Calculated properties

Compound	Space group	Theory	Result
YAg3Ga	Pmmn	DFT (r2SCAN)	free-carrier plasma energy without interband screening 4.64 eV; minimum unscreened plasma energy over polarizations 4.43 eV; lowest bulk plasmon energy 10.83 eV; Q_LSP (−ε′/ε″) at 633 nm 0.16; solar absorptance of an opaque sample 37 %; visible transmittance T_vis at a film thickness of 10 nm 31 %
PtZn2Ge	P63/mmc	DFT (r2SCAN)	N(E_F) with SOC 0.19 per eV per atom
SrTe2	Pnma	r²SCAN+rVV10	elastic stiffness constant C11 65.5 GPa; elastic stiffness constant C12 33.3 GPa; elastic stiffness constant C13 23.3 GPa; elastic stiffness constant C22 73.1 GPa; elastic stiffness constant C23 22.0 GPa; elastic stiffness constant C33 67.0 GPa
Cs3RbCd2Pb2	Pm	DFT (r2SCAN)	main component V_zz of the EFG tensor at Rb -1.67 ×10²¹ V/m²; asymmetry parameter of the electric field gradient at Rb 0.63; absolute value of the nuclear quadrupole coupling constant of rubidium 5.39 MHz; highest nuclear quadrupole resonance frequency of rubidium 2.87 MHz; main component V_zz of the EFG tensor at Cd -22.6 ×10²¹ V/m²; asymmetry parameter of the electric field gradient at Cd 0.31
RaHgF4	C2/c	DFT (r2SCAN)	energy above hull (E_hull) 24 meV/atom; cohesive energy per atom 3.73 eV per atom; theoretical density 7.28 g/cm3; formation energy with SOC -2.809 eV per atom
TiMnIrGe	F-43m	DFT (r2SCAN)	calculated smallest direct band-gap energy E_g,dir 0.84 eV; calculated band-gap energy (incl. SOC) 0.48 eV
La7Fe2Bi3	Cmmm	r²SCAN+rVV10	net magnetic moment μ 0.00 Bohr magnetons per atom
TlLa(SO4)2	R-3m	DFT (r2SCAN)	Tl 6s PDOS per atom integrated over occupied states 2.0; occupied Tl 6s band center relative to the valence band maximum -1.48 eV; Tl 6p PDOS per atom integrated over occupied states 0.4; occupied Tl 6p band center relative to the valence band maximum -3.39 eV; La 5d PDOS per atom integrated over occupied states 1.0; occupied La 5d band center relative to the valence band maximum -3.61 eV